Al6Ta7 in R-3m was studied in r²SCAN, where its mean atomic volume equals 16.5 Å^3/atom.

Ni3TiSn2(PO4)6 in R3 was studied in r²SCAN+U, where its mean atomic volume equals 12.1 Å^3/atom.